## full-Heusler LiIrGa2, r2SCAN structure
hybrid DFT (HSE06) results
product of bulk resistivity and electron mean free path, ρ₀λ, for constant mean free path: 8.41 ×10⁻¹⁶ Ω m²

## YCd3 (space group Cmcm), r2SCAN structure, axes c < a < b
hybrid DFT (HSE06) results
resistivity–mean free path product for transport along a, constant-λ approximation: 20.2 ×10⁻¹⁶ Ω m²
b-axis ρ₀λ figure of merit in the constant-mean-free-path approximation: 17.9 ×10⁻¹⁶ Ω m²
ρλ along the c axis at constant λ: 11.8 ×10⁻¹⁶ Ω m²
resistivity scaling figure of merit ρλ (constant-λ approximation, from orientation-averaged σ): 15.8 ×10⁻¹⁶ Ω m²

## OsAl (space group Pm-3m), r2SCAN structure
DFT (PBEsol) results
product of bulk resistivity and electron mean free path, ρ₀λ, for constant mean free path: 5.53 ×10⁻¹⁶ Ω m²

## beta1-NiZn (space group P4/mmm), r2SCAN structure
DFT (r2SCAN) results
resistivity–mean free path product for transport along a, constant-λ approximation: 13.6 ×10⁻¹⁶ Ω m²
ρλ along the c axis at constant λ: 6.29 ×10⁻¹⁶ Ω m²
resistivity scaling figure of merit ρλ (constant-λ approximation, from orientation-averaged σ): 9.81 ×10⁻¹⁶ Ω m²

## BiRe2O6 (space group C2/c), r2SCAN structure, axes b < c < a
LAK results
resistivity scaling figure of merit ρλ (constant-λ approximation, from orientation-averaged σ): 30.3 ×10⁻¹⁶ Ω m²

## LiCu2Ge (space group Fm-3m), r2SCAN structure
r2SCAN+SOC results
product of bulk resistivity and electron mean free path, ρ₀λ, for constant mean free path: 9.36 ×10⁻¹⁶ Ω m²

## La3Os (space group Pnma), r2SCAN structure, axes c < a < b
LAK results
resistivity–mean free path product for transport along a, constant-λ approximation: 36.3 ×10⁻¹⁶ Ω m²
b-axis ρ₀λ figure of merit in the constant-mean-free-path approximation: 28.5 ×10⁻¹⁶ Ω m²
ρλ along the c axis at constant λ: 43.8 ×10⁻¹⁶ Ω m²
resistivity scaling figure of merit ρλ (constant-λ approximation, from orientation-averaged σ): 35.1 ×10⁻¹⁶ Ω m²

## D022 HfGa3
TASK results
remark: not checked against measurements
resistivity–mean free path product for transport along a, constant-λ approximation: 14.5 ×10⁻¹⁶ Ω m²
ρλ along the c axis at constant λ: 16.1 ×10⁻¹⁶ Ω m²
(ρ₀λ)_avg, average over transport directions, constant mean free path: 15.0 ×10⁻¹⁶ Ω m²

## LuNi (space group Pnma), r2SCAN structure, axes b < c < a
DFT (PBEsol) results
resistivity–mean free path product for transport along a, constant-λ approximation: 12.7 ×10⁻¹⁶ Ω m²
b-axis ρ₀λ figure of merit in the constant-mean-free-path approximation: 10.2 ×10⁻¹⁶ Ω m²
ρλ along the c axis at constant λ: 23.3 ×10⁻¹⁶ Ω m²
resistivity scaling figure of merit ρλ (constant-λ approximation, from orientation-averaged σ): 13.7 ×10⁻¹⁶ Ω m²

## BaPdSi (space group P213), r2SCAN structure
LAK results
product of bulk resistivity and electron mean free path, ρ₀λ, for constant mean free path: 46.4 ×10⁻¹⁶ Ω m²

## Ba7Al13 (space group P-3m1), r2SCAN structure
LAK results
resistivity–mean free path product for transport along a, constant-λ approximation: 26.3 ×10⁻¹⁶ Ω m²
ρλ along the c axis at constant λ: 91.2 ×10⁻¹⁶ Ω m²
resistivity scaling figure of merit ρλ (constant-λ approximation, from orientation-averaged σ): 34.5 ×10⁻¹⁶ Ω m²

## YPt2Si (space group Pnma), r2SCAN structure, axes c < b < a
r2SCAN+SOC results
resistivity–mean free path product for transport along a, constant-λ approximation: 41.9 ×10⁻¹⁶ Ω m²
b-axis ρ₀λ figure of merit in the constant-mean-free-path approximation: 22.3 ×10⁻¹⁶ Ω m²
ρλ along the c axis at constant λ: 23.1 ×10⁻¹⁶ Ω m²
resistivity scaling figure of merit ρλ (constant-λ approximation, from orientation-averaged σ): 26.7 ×10⁻¹⁶ Ω m²

## SrPt3Al2 (space group P6/mmm)
RPBE results
remark: not checked against measurements; the lattice has imaginary phonons at 295 K in one or more functionals
resistivity–mean free path product for transport along a, constant-λ approximation: 36.6 ×10⁻¹⁶ Ω m²
ρλ along the c axis at constant λ: 7.64 ×10⁻¹⁶ Ω m²
(ρ₀λ)_avg, average over transport directions, constant mean free path: 16.2 ×10⁻¹⁶ Ω m²

## Zr5Al3C (space group P63/mcm), r2SCAN structure
r2SCAN+SOC results
resistivity–mean free path product for transport along a, constant-λ approximation: 42.8 ×10⁻¹⁶ Ω m²
ρλ along the c axis at constant λ: 7.51 ×10⁻¹⁶ Ω m²
resistivity scaling figure of merit ρλ (constant-λ approximation, from orientation-averaged σ): 16.7 ×10⁻¹⁶ Ω m²

## YAu3 (space group Pmmn), r2SCAN structure, axes a < c < b
DFT (r2SCAN) results
resistivity–mean free path product for transport along a, constant-λ approximation: 16.9 ×10⁻¹⁶ Ω m²
b-axis ρ₀λ figure of merit in the constant-mean-free-path approximation: 14.3 ×10⁻¹⁶ Ω m²
ρλ along the c axis at constant λ: 19.8 ×10⁻¹⁶ Ω m²
resistivity scaling figure of merit ρλ (constant-λ approximation, from orientation-averaged σ): 16.7 ×10⁻¹⁶ Ω m²

## La5Ru2 (space group C2/c), r2SCAN structure, axes b < c < a
r2SCAN+SOC results
resistivity scaling figure of merit ρλ (constant-λ approximation, from orientation-averaged σ): 31.2 ×10⁻¹⁶ Ω m²